Computed values

vdW-DF-C09 run on cubic AlBa₃O [No. 221] finished: E_form = -1.31 eV per atom
HSE06 run on trigonal Mg₂SrAs₂ [No. 164], using the SrMg₂P₂ cell parameters finished: theoretical bandgap = 1.91 eV
r²SCAN+D4 run on monoclinic ordered SiSe₁.₅S₀.₅ [No. 4] finished: E_mix (ref. SiS₂ and SiSe₂, both P21/c) = 3.043 meV atom⁻¹
PBEsol run on orthorhombic NiIr₂La₂ [No. 71], biaxial ε∥ = +1.5%, (001) plane (remark: without LO-TO splitting) finished: highest-frequency Γ mode without LO–TO splitting = 218 cm^-1
r2SCAN run on tetragonal Ge₂Si [No. 141], biaxial ε∥ = -1%, (110) plane finished: lattice strain Δd/d0 of the (110) planes = 0.706 %
WC run on tetragonal GaZnLa [No. 129] finished: mean density of states in a window of roughly ±0.2 eV centred on EF = 0.743 states/eV per atom
r2SCAN run on cubic Cr₄MnCaSe₈ [No. 216], [111] axis strained by +1%, remaining dimensions unchanged finished: magnetization M = 1.21 μB per atom
HSE06 run on Mg2CdZnS4 [R3m] finished: E_form = -1.21 eV per atom
PBEsol run on cubic CuLiSe [No. 216] finished: reciprocal of the direction-averaged inverse hole effective mass = 0.222 m_e, VRH shear modulus G = 33.68 GPa, Hill-averaged Young's modulus = 86.11 GPa, elastic stiffness constant C11 = 98.27 GPa, elastic stiffness constant C12 = 48.10 GPa
HISS+SOC run on Zn5S3Te2 [R3m] finished: theoretical bandgap = 1.20 eV
RPA@r²SCAN run on monoclinic PtNiNb [No. 15] (remark: doubtful: it includes the strain energy of another functional's geometry) finished: E_form = -0.51 eV per atom
r2SCAN run on LiNbO3-type magnesium titanate finished: a-axis lattice constant = 5.067 Å, c = 13.73 Å, density = 3.921 g/cm3, mean nearest-neighbour distance = 1.895 Å [experiment: a = 5.077, c = 13.716 Å (LiNbO3-type, quenched from 21 GPa and 1600 °C, measured at ambient pressure, powder X-ray diffraction); MgTiO3 (rhombohedral, R-3): density 3.84 g/cm³]